* gaseous OsH4, name: osmium tetrahydride: ωB97M-V//ωB97X-D3(BJ) Os 5d character of the vertically ionized orbital 100 %, r.m.s. radius of the orbital that loses an electron on vertical ionisation 1.1 Å
* gaseous OsS3, name: osmium trisulfide: ωB97M-V//ωB97X-D3(BJ) Os 5d character of the vertically ionized orbital 73 %, Os 6s character of the vertically ionized orbital 19 %, S 3p character of the vertically ionized orbital 8 %, r.m.s. radius of the orbital that loses an electron on vertical ionisation 1.3 Å
* gaseous OsCl3, name: osmium trichloride: ωB97M-V//ωB97X-D3(BJ) Os 5d character of the vertically ionized orbital 80 %, Os 6s character of the vertically ionized orbital 18 %, r.m.s. radius of the orbital that loses an electron on vertical ionisation 1.2 Å
* gaseous OsI4, name: osmium tetraiodide: ωB97M-V//ωB97X-D3(BJ) Os 5d character of the vertically ionized orbital 55 %, I 5p character of the vertically ionized orbital 44 %, r.m.s. radius of the orbital that loses an electron on vertical ionisation 2.2 Å